At the LDA level, Sc₃Ag₃Te₂Se₄ (#12) (remark: doubtful: it includes the strain energy of another functional's geometry) shows a formation enthalpy of -0.95 eV per atom.